At the PBEsol+DMFT level, PdPtSi (space group P4/nmm) (1 + 1 superlattice) shows a max. long-lived d moment (PM state) of 0.014 μ_B, a maximum equal-time d-shell moment of 0.729 μ_B and a quasi-particle mass in units of the bare band mass of 1.011. According to PBEsol+DMFT, orthorhombic Mn₅Co (space group No. 65) has a max. long-lived d moment (PM state) of 0.829 μ_B, a maximum equal-time d-shell moment of 2.213 μ_B and a quasi-particle mass in units of the bare band mass of 1.983. At the PBEsol+DMFT level, orthorhombic LuScMn₂Ru₂Si₂Ge₂ (space group No. 21) (m/n superlattice, m = 1, n = 1) shows a max. long-lived d moment (PM state) of 2.704 μ_B and a maximum equal-time d-shell moment of 3.051 μ_B. According to PBEsol+DMFT, NbCo2 (space group Fd-3m) has a max. long-lived d moment (PM state) of 0.238 μ_B, a maximum equal-time d-shell moment of 1.752 μ_B and a quasi-particle mass in units of the bare band mass of 1.387. At the PBEsol+DMFT level, tetragonal HfTiAs (space group No. 139) (m/n superlattice, m = 1, n = 1) shows a max. long-lived d moment (PM state) of 0.234 μ_B, a maximum equal-time d-shell moment of 1.664 μ_B and a quasi-particle mass in units of the bare band mass of 1.160. According to PBEsol+DMFT, AlB2-type NbB₂ has a max. long-lived d moment (PM state) of 0.065 μ_B, a maximum equal-time d-shell moment of 1.678 μ_B and a quasi-particle mass in units of the bare band mass of 1.063. At the PBEsol+DMFT level, A15 V₃Sn (space group No. 223) shows a max. long-lived d moment (PM state) of 0.406 μ_B, a maximum equal-time d-shell moment of 1.961 μ_B and a quasi-particle mass in units of the bare band mass of 1.432. According to PBEsol+DMFT, C49 TiSi₂ has a max. long-lived d moment (PM state) of 0.074 μ_B, a maximum equal-time d-shell moment of 1.633 μ_B and a quasi-particle mass in units of the bare band mass of 1.099. At the PBEsol+DMFT level, TaTiSi (space group P4/nbm) (2 + 2 superlattice) shows a max. long-lived d moment (PM state) of 0.102 μ_B, a maximum equal-time d-shell moment of 1.632 μ_B and a quasi-particle mass in units of the bare band mass of 1.098. According to PBEsol+DMFT, trigonal MnFeW₂P₄ (space group No. 164) (m/n superlattice, m = 1, n = 1) has a max. long-lived d moment (PM state) of 1.421 μ_B, a maximum equal-time d-shell moment of 2.292 μ_B and a quasi-particle mass in units of the bare band mass of 2.475. According to PBEsol+DMFT, orthorhombic Cu₃FeSe₂S₂ (space group No. 35) (m/n superlattice, m = 1, n = 1) has a max. long-lived d moment (PM state) of 2.237 μ_B and a maximum equal-time d-shell moment of 2.616 μ_B. According to PBEsol+DMFT, tetragonal Fe₂CoPdNi₄ (space group No. 123) (m/n superlattice, m = 1, n = 1) has a max. long-lived d moment (PM state) of 2.562 μ_B and a maximum equal-time d-shell moment of 2.776 μ_B. At the PBEsol+DMFT level, monoclinic Fe₃CoPdPt (space group No. 10) (m/n superlattice, m = 1, n = 1) shows a max. long-lived d moment (PM state) of 2.466 μ_B and a maximum equal-time d-shell moment of 2.731 μ_B. According to PBEsol+DMFT, Ti5Cr (space group P-62m) has a max. long-lived d moment (PM state) of 2.576 μ_B and a maximum equal-time d-shell moment of 3.170 μ_B. At the PBEsol+DMFT level, cubic Rh₂AlGa (space group No. 225) (m/n superlattice, m = 1, n = 1) shows a max. long-lived d moment (PM state) of 0.044 μ_B, a maximum equal-time d-shell moment of 1.141 μ_B and a quasi-particle mass in units of the bare band mass of 1.083. According to PBEsol+DMFT, MnCdSe2 (space group P-6m2) (4 + 4 superlattice) (remark: not the ground state) has a max. long-lived d moment (PM state) of 4.715 μ_B and a maximum equal-time d-shell moment of 4.746 μ_B. At the PBEsol+DMFT level, trigonal WMoAsPBr₂ (space group No. 156) (m/n superlattice, m = 1, n = 1) shows a max. long-lived d moment (PM state) of 0.000 μ_B and a maximum equal-time d-shell moment of 1.717 μ_B. At the PBEsol+DMFT level, rhombohedral CrMoGe₂O₄ (space group No. 166) (m/n superlattice, m = 1, n = 1) shows a max. long-lived d moment (PM state) of 2.879 μ_B and a maximum equal-time d-shell moment of 3.031 μ_B. At the PBEsol+DMFT level, tetragonal MnCoN₂ (space group No. 115) (m/n superlattice, m = 4, n = 4) shows a max. long-lived d moment (PM state) of 1.988 μ_B and a maximum equal-time d-shell moment of 2.664 μ_B. According to PBEsol+DMFT, Ti2Cu3Ag3 (space group P21/m) (2 + 2 superlattice) has a max. long-lived d moment (PM state) of 0.423 μ_B, a maximum equal-time d-shell moment of 1.747 μ_B and a quasi-particle mass in units of the bare band mass of 1.281. According to PBEsol+DMFT, tetragonal Hf₂RhAu₃ (space group No. 99) has a max. long-lived d moment (PM state) of 0.094 μ_B, a maximum equal-time d-shell moment of 1.189 μ_B and a quasi-particle mass in units of the bare band mass of 1.045. At the PBEsol+DMFT level, hexagonal V₂N shows a max. long-lived d moment (PM state) of 0.137 μ_B, a maximum equal-time d-shell moment of 1.806 μ_B and a quasi-particle mass in units of the bare band mass of 1.300. At the PBEsol+DMFT level, rhombohedral MgNb₂C (space group No. 166) shows a max. long-lived d moment (PM state) of 0.072 μ_B, a maximum equal-time d-shell moment of 1.718 μ_B and a quasi-particle mass in units of the bare band mass of 1.081. According to PBEsol+DMFT, orthorhombic BaCo₂GaAs (space group No. 67) (m/n superlattice, m = 2, n = 2) has a max. long-lived d moment (PM state) of 0.268 μ_B, a maximum equal-time d-shell moment of 1.432 μ_B and a quasi-particle mass in units of the bare band mass of 1.411.